a Si dangling bond (backed by three O) near the interface of SiO2 on Si(001) (model 2), 2.6 Å into the amorphous SiO2 from interface 1, total charge 0, reaction: Si• + NH3 → Si-NH2 + H; HSE06 + transition-state theory with a kT/h prefactor (remark: one path at one site in one model; the released atom ends up bonded, not free; an end point may not be fully relaxed; a higher saddle may be missing; more than one step, with one saddle converged; not checked against measurements); log₁₀ of the forward reaction rate (s⁻¹) including zero-point energy at 125 °C: 6.1; log₁₀ of the forward reaction rate (s⁻¹) including zero-point energy at 400 °C: 9.1
O vacancy near the interface of La-doped HfO2/SiO2 on Si(001), 0.3 Å into the amorphous SiO2 from interface 3, the second interface of SiO2 with HfO2, total charge +1, reaction: H in the O vacancy → the vacancy + H on a nearby anion; r2SCAN + transition-state theory with a kT/h prefactor (remark: one path at one site in one model; not checked against measurements); log₁₀ of the forward reaction rate (s⁻¹) including zero-point energy at 125 °C: -16.2; log₁₀ of the forward reaction rate (s⁻¹) including zero-point energy at 400 °C: -4.1
defect-free O site near the all-amorphous interface of SiO2 on InGaZnO4, atomistic model 2, 4.4 Å into the amorphous InGaZnO4 from interface 2, total charge +1, reaction: O-H → H on another O, sought towards the channel's middle; HISS + transition-state theory with a kT/h prefactor (remark: one path at one site in one model; not checked against measurements); log₁₀ of the forward reaction rate (s⁻¹) including zero-point energy at 125 °C: 2.3; log₁₀ of the forward reaction rate (s⁻¹) including zero-point energy at 400 °C: 6.9
C dangling bond (three Si back bonds) near the interface of SiO2 with the polar faces of 4H-SiC, 0.8 Å into the 4H-SiC from interface 2, the C face, (000-1), of 4H-SiC against SiO2, total charge 0, reaction: C• + HF → C-F + H; HSE06 + transition-state theory with a kT/h prefactor (remark: one path at one site in one model; not checked against measurements); log₁₀ of the forward reaction rate (s⁻¹) including zero-point energy at 125 °C: -27.1; log₁₀ of the forward reaction rate (s⁻¹) including zero-point energy at 400 °C: -10.5; log10 of the backward rate constant in s⁻¹, including ZPE correction, at 125 °C: 2.2; log10 of the backward rate constant in s⁻¹, including ZPE correction, at 400 °C: 6.8
N dangling bond (backed by two Si) near the interface of Si4O5N2 on Si(001), 4.6 Å into the amorphous Si4O5N2 from interface 2, total charge 0, reaction: N-H + H′2 → N-H′ + HH′; r2SCAN+rVV10 + transition-state theory with a kT/h prefactor (remark: one path at one site in one model; the reactants have a lower arrangement; not checked against measurements); log₁₀ of the forward reaction rate (s⁻¹) including zero-point energy at 125 °C: -24.9; log₁₀ of the forward reaction rate (s⁻¹) including zero-point energy at 400 °C: -9.2
SiO2/Si0.75Ge0.25(001) strained to Si, Si dangling bond (backed by two Si and one Ge, a centre of the Pb family) near the interface, 0.9 Å into the Si0.75Ge0.25 from interface 1, total charge +1, reaction: Si-H + H on an anion → bare Si + H2; HSE06 + transition-state theory with a kT/h prefactor (remark: one path at one site in one model; an end point may not be fully relaxed; the reactants have a lower arrangement; this method missed its lab check); log₁₀ of the forward reaction rate (s⁻¹) including zero-point energy at 125 °C: 6.3; log₁₀ of the forward reaction rate (s⁻¹) including zero-point energy at 400 °C: 9.3
missing O atom near the interface of amorphous Al2O3 with amorphous InGa3Zn2O8, 0.3 Å into the amorphous InGa3Zn2O8 from interface 1, total charge 0, reaction: the O vacancy + H2 → 2 H on its cations; HISS + transition-state theory with a kT/h prefactor (remark: one path at one site in one model; not checked against measurements); log₁₀ of the forward reaction rate (s⁻¹) including zero-point energy at 125 °C: -5.5; log₁₀ of the forward reaction rate (s⁻¹) including zero-point energy at 400 °C: 2.2
a regular Zn-O bond near the interface of amorphous HfO2 on amorphous In3GaZn2O8, 0.9 Å into the amorphous HfO2 from interface 1, total charge 0, reaction: among the atoms of Zn-O + HF, a step that breaks O-H and Hf-O and forms Zn-O, O-Hf and O-H; HSE06 + transition-state theory with a kT/h prefactor (remark: one path at one site in one model; a more direct path may be much lower; more than one step, with one saddle converged; not checked against measurements); log₁₀ of the forward reaction rate (s⁻¹) including zero-point energy at 125 °C: -1.1; log₁₀ of the forward reaction rate (s⁻¹) including zero-point energy at 400 °C: 4.9; log10 of the backward rate constant in s⁻¹, including ZPE correction, at 125 °C: -8.5; log10 of the backward rate constant in s⁻¹, including ZPE correction, at 400 °C: 0.5
an N vacancy near the interface of Si3N4 on the polar faces of GaN, 6.0 Å into the GaN from interface 2, the N face, (000-1), of GaN against Si3N4, total charge +2, reaction: H in the N vacancy → the vacancy + H on a nearby anion; HSE06 + transition-state theory with a kT/h prefactor (remark: one path at one site in one model; not checked against measurements); log₁₀ of the forward reaction rate (s⁻¹) including zero-point energy at 125 °C: -17.3; log₁₀ of the forward reaction rate (s⁻¹) including zero-point energy at 400 °C: -4.7
a Si dangling bond (backed by two Si and one Ge) near the interface of HfO2/SiO2 on Si0.75Ge0.25(001) strained to Si, 0.4 Å into the Si0.75Ge0.25 from interface 1, the upper (001) face of Si0.75Ge0.25 against SiO2, total charge 0, reaction: Si-H → bare Si + H on a nearby anion; HSE06 + transition-state theory with a kT/h prefactor (remark: one path at one site in one model; this method missed its lab check); log₁₀ of the forward reaction rate (s⁻¹) including zero-point energy at 125 °C: -19.3; log₁₀ of the forward reaction rate (s⁻¹) including zero-point energy at 400 °C: -5.9; log10 of the backward rate constant in s⁻¹, including ZPE correction, at 125 °C: 9.6; log10 of the backward rate constant in s⁻¹, including ZPE correction, at 400 °C: 11.2
near-interface N dangling bond back-bonded to two Si for Si3N4 on polar Al0.25Ga0.75N faces, 2.7 Å into the amorphous Si3N4 from interface 1, the metal face, (0001), of Al0.25Ga0.75N against Si3N4, total charge 0, reaction: N-H → bare N + H on a nearby anion; RPBE + transition-state theory with a kT/h prefactor (remark: one path at one site in one model; not checked against measurements); log₁₀ of the forward reaction rate (s⁻¹) including zero-point energy at 125 °C: 3.4; log₁₀ of the forward reaction rate (s⁻¹) including zero-point energy at 400 °C: 7.5